SnNbMoO<sub>6</sub> (P4<sub>2</sub>nm) | r2SCAN+U | one-dimensional rms displacement of Sn atoms at 298 K: 0.058 Å | one-dimensional rms displacement of Nb atoms at 298 K: 0.059 Å | one-dimensional rms displacement of Mo atoms at 298 K: 0.055 Å | one-dimensional rms displacement of O atoms at 298 K: 0.075 Å
KLiMnO<sub>2</sub> (C2/m) | r2SCAN+U | one-dimensional rms displacement of K atoms at 298 K: 0.130 Å | one-dimensional rms displacement of Li atoms at 298 K: 0.108 Å | one-dimensional rms displacement of Mn atoms at 298 K: 0.093 Å | one-dimensional rms displacement of O atoms at 298 K: 0.104 Å